ZnO (P63mc) with Tl on 6.25% of the Zn sites (2.6×10²¹ cm⁻³), periodic array of neutral dopants, at the undoped r2SCAN lattice, no spin-orbit coupling by LAK on r2SCAN geometries (remark: not checked against measurements; one dopant per cell can't show mixed charge states) => free-electron count per dopant 1
In2O3 (Ia-3) with Te on 3.12% of the In sites (9.5×10²⁰ cm⁻³), periodic array of neutral dopants, site beside 6 O, at the undoped r2SCAN lattice, site symmetry 3, no spin-orbit coupling by r2SCAN (remark: not checked against measurements; another form is close in energy, and other methods may prefer it; one dopant per cell can't show mixed charge states) => free-electron count per dopant 1
ZnTe (F-43m) with Al on 6.25% of the Zn sites (1.1×10²¹ cm⁻³), periodic array of neutral dopants, at the undoped r2SCAN+rVV10 lattice, no spin-orbit coupling by TASK on r2SCAN geometries (remark: not checked against measurements) => free-electron count per dopant 1
ZnO (P63mc) with V on 2.78% of the Zn sites (1.2×10²¹ cm⁻³), periodic array of neutral dopants, at the undoped r2SCAN lattice, no spin-orbit coupling by HSE06 on r2SCAN geometries (remark: not checked against measurements; one dopant per cell can't show mixed charge states) => free-electron count per dopant 1
α-Ga2O3 (R-3c) with Hf on 6.25% of the Ga sites (2.6×10²¹ cm⁻³), periodic array of neutral dopants, at the undoped r2SCAN lattice, no spin-orbit coupling by LAK on r2SCAN geometries (remark: not checked against measurements) => free-electron count per dopant 1